First-principles data

| formula | symmetry | method | WF [eV] |
|---|---|---|---|
| In5 Ir1 Na1(113) | P4/mmm | r2SCAN meta-GGA | 3.88 |
| Fe2 Pt1(118) | I41/amd | r2SCAN meta-GGA | 4.75 |